DFT results

Within scalar-relativistic r2SCAN, an isolated neutral Cr–In atom pair (lowest electronic state found, spin-unrestricted) is found to have an expectation value of the total spin-squared operator S² at r = 0.25 Å of 1.44, an expectation value of the total spin-squared operator S² at r = 0.3 Å of 3.76, an expectation value of the total spin-squared operator S² at r = 0.35 Å of 0.76, an expectation value of the total spin-squared operator S² at r = 0.4 Å of 0.76, an expectation value of the total spin-squared operator S² at r = 0.45 Å of 0.76 and an expectation value of the total spin-squared operator S² at r = 0.5 Å of 3.76.

the NH3-induced splitting of the Si–N bond in a water-solvated silicon nitride cluster (Si(NH2)2(OH)-NHSiH3) (3 further explicit waters, etchant at 1 mol/L, an alternative to the lowest path found, associative path) was studied in PBE0-D3(BJ)/SMD//B3LYP-D4 (remark: this method missed its lab check; ωB97M-V's Si-N barriers are far below those from measured etch rates), where its Δ‡G at 25 °C (greatest increase from the reactants or any preceding local minimum) equals 93.5 kJ mol⁻¹.

An In atom (bonded to 5 O; 3.85 Å from the defect) at an O vacancy holding two H (charge +2; as one H on metal and a hydroxyl; the missing O was bonded to 3 In and 1 Zn; nearest metals In at 1.9 Å, In at 2.3 Å, Zn at 2.6 Å, In at 2.8 Å and In at 3.4 Å) in non-crystalline In–Ga–Zn oxide with [In]:[Ga]:[Zn] = 10:1:1 was studied in r²SCAN (remark: not checked against measurements; a learned potential made the glass; without the cell's charged background, about 0.2 eV higher per unit of positive charge; with the core hole its sign may differ), where its initial-state In 1s core-level shift (CLS) from the mean In binding energy in the defect-free film equals 0.04 eV and its defect-induced initial-state shift in the In 1s binding energy of the same atom equals 0.12 eV.

The point defect H_O in bromellite (beryllium monoxide) (charge +1, no free-carrier scattering, 1e20 defects/cm³) was studied in PBEsol (partly with r2SCAN force constants) + T-matrix and Boltzmann transport (remark: the same calculation in r2SCAN missed its lab check on dopants that give free carriers; the defect's scattering is probably a little low), where its avg. phonon-defect scattering rate (ΔIFC only, f = 3 THz) equals 0.66 ns⁻¹, its avg. phonon-defect scattering rate (ΔIFC only, f = 4 THz) equals 2.9 ns⁻¹, its avg. phonon-defect scattering rate (ΔIFC only, f = 6 THz) equals 40 ns⁻¹, its avg. phonon-defect scattering rate (ΔIFC only, f = 8 THz) equals 80 ns⁻¹, its avg. phonon-defect scattering rate (ΔIFC only, f = 12 THz) equals 79 ns⁻¹ and its avg. phonon-defect scattering rate (ΔIFC only, f = 16 THz) equals 77 ns⁻¹.

the dissociation of Al(CH3CH(CH2)CH3)3Cl* into Al(CH3CH(CH2)CH3)2Cl* and CH3CH(CH2)CH3* on Al/Sc-terminated Al3Sc(111) was studied in optB88-vdW//rev-vdW-DF2 (remark: this method puts whole depositions too far uphill), where its surface reaction energy ΔE, each adsorbate in its own cell equals -0.60 eV.

Within PBEsol ΔSCF on HSE06 geometries, an Al atom (bonded to 5 O at 1.79 to 2.04 Å; 1.7 Å from the defect's centre; 2.0 Å into the amorphous Al2O3 from the interface) at an O vacancy (charge +2; 0.3 Å into the amorphous Al2O3 from the interface) in a stack of amorphous ZrO2 on amorphous Al2O3 (remark: atoms' shifts narrowly missed their lab check; one small model of the interface; includes a wider rearrangement of the stack; atoms move off their sites; the defect has rebonded away from its first site; the frozen core made Al's shifts 12% off in test molecules) is found to have an Al 2p final-state shift, referenced to the mean peak position in the interior of the pristine amorphous Al2O3 of -0.18 eV.

substitutional tungsten (W_Ga) near the interface in an amorphous Al2O3-on-InGaZnO4 stack, both layers amorphous (2.4 Å into the amorphous InGaZnO4 from interface 1) was studied in TASK (remark: one site in one model; one charge is only metastable; the glass itself may hold the carrier; the same calculation in HSE06 missed its lab check), where its +3/+2 CTL referenced to the VBM of amorphous InGaZnO4 equals 2.53 eV.

Within r2SCAN + T-matrix and Boltzmann transport, the point defect N_O in alpha-aluminum(III) oxide (charge -1, no free-carrier scattering, 1e20 defects/cm³, averaged over directions) (remark: this method missed its lab check on dopants that give free carriers; the defect's scattering is probably a little low) is found to have a phonon thermal conductivity at 300 K with defect-induced force-constant changes but no mass difference of 38.1 W/mK.

P21/c HfO2 co-doped with 6.25% Al and 3.12% Ti on the cation sublattice, charge-compensated by vacancies on 1.56% of O sites (stress-free, one quasi-random Hf29Al2TiO63 cell) was studied in r²SCAN (remark: not checked against measurements), where its mean electronic dielectric constant equals 4.49.

Within ωB97X-D3(BJ), gaseous Co(SiCl3)(CO)3⁺ (doublet, cation of: tricarbonyl(trichlorosilyl)cobalt) is found to have a Co Hirshfeld charge of 0.05 e, a Hirshfeld charge on the trichlorosilyl ligand of 0.44 e, a minimum Hirshfeld charge on a single CO ligand of 0.16 e, a highest sum of the C and O Hirshfeld charges within one carbonyl ligand of 0.20 e, an unpaired spin population on cobalt from Hirshfeld analysis of 1.08 and a Hirshfeld spin population on the trichlorosilyl ligand of -0.11.

Within rev-vdW-DF2, H2* + O* → OH* + H* on Mo(111) is found to have a length of the breaking H-H bond at the TS of 0.98 angstrom, a d(H–O) at the transition state for the incipient bond of 1.30 angstrom, a magnitude of the TS imaginary frequency with the slab atoms held fixed of 1069 cm-1, a net charge on the adsorbate at the saddle point (Bader partitioning) of -1.08 e and a zero-point energy contribution to the forward activation barrier of -0.04 eV.

Within binary-encounter-Bethe (BEB) theory on Hartree-Fock orbitals with an ωB97M-V threshold, gaseous TiBr (name: titanium monobromide) (remark: not checked against measurements; Hartree-Fock's electronic state may differ from DFT's) is found to have a 50 eV total electron ionisation (EI) cross-section of 8.64 Å², a 70 eV total electron ionisation (EI) cross-section of 8.55 Å², a 100 eV total electron ionisation (EI) cross-section of 7.94 Å², a 200 eV total electron ionisation (EI) cross-section of 6.00 Å², a 500 eV total electron ionisation (EI) cross-section of 3.43 Å² and a 1000 eV total electron ionisation (EI) cross-section of 2.06 Å².

The reaction [C5H7O2]* + RuCpEt(CO)2 → [C5H7O2]Ru(C5H5)Et(CO)* + CO (RuCpEt(CO)2 = dicarbonyl(cyclopentadienyl)(ethyl)ruthenium) at a full inhibitor layer of acetylacetone (enol) (bound by Hacac → C5H7O2* + ½ H2; 2.5 per nm²), less one molecule per cell, on bare Ru(0001) surface (1.57 nm² cell) was studied in optB88-vdW//r2SCAN+rVV10 (remark: not checked against measurements; from a constrained structure, not a true saddle), where its TS energy relative to separated reactants equals 0.34 eV and its activation energy from the adsorbed state equals 1.33 eV.

Within PBEsol + Boltzmann transport with a constant relaxation time, hcp Mg (P63/mmc) (r2SCAN structure) (remark: the same calculation in r2SCAN missed its lab check on Hall coefficients for a constant mean free path; a component's sign depends on the scattering that is assumed) is found to have an ordinary Hall coefficient for B ∥ a and ωcτ ≪ 1 at 295 K (RH < 0 for electrons) of -0.378 ×10⁻¹⁰ m³/C, a low-field ordinary RH (295 K, H ∥ c) of -0.728 ×10⁻¹⁰ m³/C and a 295 K ordinary Hall coeff. (low field, avg. over directions, − for electrons, + for holes) of -0.494 ×10⁻¹⁰ m³/C.

the reaction Al(hfac)(CH3)2* → Al(CH3)2* + hfac* on Al-terminated θ-CuAl2(001) (hfac: hexafluoroacetylacetonate) was studied in harmonic transition-state theory on rev-vdW-DF2 (remark: this method missed its lab check on barriers), where its log10(k1/s⁻¹), forward step, T = 200 °C equals 5.2, its log10(k1/s⁻¹), forward step, T = 300 °C equals 6.6, its log10(k1/s⁻¹), forward step, T = 400 °C equals 7.5 and its log10 of the reactive sticking probability at 300 °C equals 0.0.

Tricarbonyl(trimethylenemethane)ruthenium adsorbed on a full inhibitor layer of butanethiol (bound by BuSH → C4H9S* + ½ H2; 6.1 per nm²) on bare Cu(111) surface (1.48 nm² cell) was studied in r2SCAN+rVV10 (remark: not checked against measurements), where its molecular adsorption energy (negative if bound) equals -0.31 eV.

polar orthorhombic (Pca21) ZrO2 with Ga on 6.25% of the cation sites and F on 3.12% of the anion sites (stress-free, one quasi-random Zr30Ga2O62F2 cell, uniform polarization reversal through the tetragonal structure) was studied in r2SCAN+rVV10, where its saddle-point volume per cation site equals 33.99 Å^3 and its calculated band gap (at the transition state) equals 4.5 eV.

Within r²SCAN, an O atom (bonded to 2 In and 1 Ga at 1.89 to 2.23 Å) in non-crystalline In–Ga–Zn oxide with [In]:[Ga]:[Zn] = 2:1:3 (defect-free, quenched sample 2) (remark: such values missed their lab check; a learned potential made the glass) is found to have a ¹⁷O quadrupole coupling constant (C_Q) of 4.96 MHz and an EFG tensor asymmetry of 0.67.

Within r²SCAN, an O atom (bonded to 2 In and 1 Ga; 3.12 Å from the defect) at interstitial H (charge -1; as H on metal; nearest metals Ga at 1.6 Å, In at 2.2 Å, Zn at 2.5 Å, In at 3.4 Å and Ga at 3.5 Å) in non-crystalline In–Ga–Zn oxide with [In]:[Ga]:[Zn] = 1:1:4 (remark: such values missed their lab check; a learned potential made the glass; usually not the lowest form at this charge; includes a lasting rearrangement of the glass) is found to have a ¹⁷O quadrupole coupling constant (C_Q) of 4.24 MHz and an EFG tensor asymmetry of 0.65.

Within LAK on r2SCAN geometries, a Ga atom (neighbours O at 1.82, 1.88 and 1.88 Å; H at 1.63 Å; nearest metal Zn at 3.15 Å; 1.63 Å from the defect) at an O vacancy holding one H (charge -1; as H on metal; the missing O was bonded to 2 Ga and 1 Zn; nearest metals Ga at 1.7 Å, Ga at 1.9 Å, Zn at 2.4 Å, Ga at 2.6 Å and Ga at 3.7 Å) in non-crystalline In–Ga–Zn oxide with [In]:[Ga]:[Zn] = 2:1:1 (remark: such values missed their lab check; a learned potential made the glass; the structure isn't a minimum in HSE06; metals trap two of the electrons, and in HSE06 such forms are almost never as stable as charge +1) is found to have a ⁷¹Ga QCC (C_Q) of -13.5 MHz and an EFG tensor asymmetry of 0.82.

Within one-shot HSE06 on r2SCAN+rVV10 orbitals and geometries, a free-standing (100) slab of monoclinic (P21/c) HfO2 with 3 cation layers (bare) (remark: not checked against measurements; it may have no barrier to the lower form; only metastable; the k-mesh can miss a band edge) is found to have a depth of the valence band maximum below the higher of the two surface vacuum levels of 7.58 eV, an E_vac − E_VBM at the surface with the lower E_vac of 6.44 eV, an EEA on the high-vacuum-level side of the film of 3.40 eV, an electron affinity χ at the face with the lower vacuum level of 2.26 eV and a calculated band gap (counting any surface states) of 4.2 eV.

Within PBEsol, the step along [010] on the Al-ended (100) surface of RuAl (Pm-3m) (unreconstructed, one layer high, from the vicinal (301) surface with terraces 8.9 Å wide, lowest-energy edge termination in PBEsol at midway chemical potentials, whose least coordinated atom is Al with 6 neighbours, with 0.5 more Al atoms per period than the crystal and its terraces would have, for the Al atom with 12 neighbours within 3.09 Å) is found to have an outward displacement from the bulk position normal to the vicinal surface of -0.06 angstrom and a mean bond strain with respect to the bulk crystal of -1.0 %.

Within harmonic transition-state theory on r2SCAN+rVV10//rev-vdW-DF2, the reaction Co(iPr-amd)2* + H* → Co(iPr-amd)* + HiPr-amd* on Co(0001) (HiPr-amd: N,N'-diisopropylacetamidine, iPr-amd: N,N'-diisopropylacetamidinate) (remark: the same calculation in rev-vdW-DF2 missed its lab check on barriers; its magnetic state may differ from rev-vdW-DF2's; the saddle is only one stage's, and another may be higher; the barrier may be far too high, as the path may not begin at the reactant's lowest pose; DFT didn't follow the whole path) is found to have a log₁₀(k1/s⁻¹), forward step, per site with θ = 1 for each adsorbed reactant, T = 200 °C of -19.7, a log₁₀(k1/s⁻¹), forward step, per site with θ = 1 for each adsorbed reactant, T = 300 °C of -14.4, a log₁₀(k1/s⁻¹), forward step, per site with θ = 1 for each adsorbed reactant, T = 400 °C of -10.6 and a lg(k_rev/s⁻¹) at 300 °C, site-normalised, unit coverages of -12.3.

Within r2SCAN-D4//ωB97X-D3(BJ), the gas-phase dissociative electron attachment e⁻ + AlH(OSiMe3) → Al(OSiMe3) + H⁻ (remark: not checked against measurements) is found to have a thermodynamic threshold (T = 0 K) of 1.00 eV.

The reaction O-H* + Ru(tmm)(CO)3 → O-Ru(CO)3(tmm·H)* (Ru(tmm)(CO)3 = tricarbonyl(trimethylenemethane)ruthenium) at a full inhibitor layer of butanoic acid (bound by nPrCOOH + OH* → C4H7O2* + H2O; 0.7 per nm²) on methylated amorphous SiO2 with 2.8 Si-CH3/nm² and 1.4 OH/nm² (model of SiOCH) (1.45 nm² cell) was studied in optB88-vdW//r2SCAN+rVV10 (remark: not checked against measurements; one patch of a glass that a learned potential made; the slab may have a lower form), where its TS energy relative to separated reactants equals 1.87 eV, its activation energy from the adsorbed state equals 2.60 eV, its ΔETS = ETS(with inhibitor) − ETS(without inhibitor), best site on each surface equals 1.65 eV and its energy of the adsorbed products relative to the separated reactants equals 0.91 eV.

Within r2SCAN + Kubo-Greenwood on PBEsol geometries, randomly distributed substitutional Al on Mo sites in AlMo3 (Pm-3n, cubic) (3.1 per 100 lattice sites, or 4% of the Mo sites, atoms at rest, averaged over directions) (remark: not checked against measurements) is found to have a residual electrical resistivity of 104 μΩ·cm and a specific residual resistivity of the defects ρ0/c of 33 μΩ cm per % of sites.

the gas-phase reaction TaH5 + H2O → TaH4(OH) + H2 was studied in r2SCAN-D4//PBE0-D3(BJ) (remark: not checked against measurements), where its reaction enthalpy change, ΔH_rxn (298 K) equals -204.4 kJ mol⁻¹.

near-interfacial V_O defect with one N atom added, a-Al2O3 on a-InGaZn4O7 (1.0 Å into the amorphous InGaZn4O7 from interface 1) was studied in HISS (remark: one site in one model; shallow levels aren't counted; includes a wider rearrangement of the stack), where its lowest-formation-energy charge state with the Fermi level at the valence band edge of amorphous InGaZn4O7 equals 3 e and its q at EF = E_CBM of amorphous InGaZn4O7 equals -1 e.

the reaction Ru(dmbd)(CO)3* → Ru(CH3C(CH2)C(CH2)CH2)(CO)3* + H* on Ru/Si-terminated CsCl-type RuSi(110) (dmbd: 2,3-dimethylbutadiene) was studied in harmonic transition-state theory on r2SCAN+rVV10//rev-vdW-DF2 (remark: the same calculation in rev-vdW-DF2 missed its lab check on barriers), where its log10(k1/s⁻¹), forward step, T = 200 °C equals 1.7, its log10(k1/s⁻¹), forward step, T = 300 °C equals 3.6, its log10(k1/s⁻¹), forward step, T = 400 °C equals 4.9, its lg(k_rev/s⁻¹) at 300 °C, site-normalised, unit coverages equals -5.2 and its log10 of the reactive sticking probability at 300 °C equals -5.5.

Within scalar-relativistic r2SCAN, an isolated neutral Ar–Se atom pair (lowest electronic state found, positive if the Se end is positive) is found to have an electric dipole moment μ(r = 1.1 Å) of -2.78 D, an electric dipole moment μ(r = 1.2 Å) of -2.93 D, an electric dipole moment μ(r = 1.3 Å) of -3.06 D, an electric dipole moment μ(r = 1.4 Å) of -3.16 D, an electric dipole moment μ(r = 1.5 Å) of -3.22 D and an electric dipole moment μ(r = 1.6 Å) of -3.24 D.

gas-phase negative ion formation via e⁻ + YOF → YF⁻ + O was studied in ωB97M-V//ωB97X-D3(BJ) (remark: not checked against measurements), where its thermodynamic threshold (T = 0 K) equals 5.92 eV.

CoCp(CO)2 adsorbed on bare Si0.5Ge0.5(100), with buckled dimers (p(2×2)) (coverage 0.82 per nm², intact) was studied in ωB97M-V//r2SCAN+rVV10 (remark: the same calculation in r2SCAN+rVV10 missed its lab check; partly dissociated, with a bond stretched by over 18%; one random arrangement of the alloy), where its binding energy to the surface (negative if bound) equals -1.22 eV.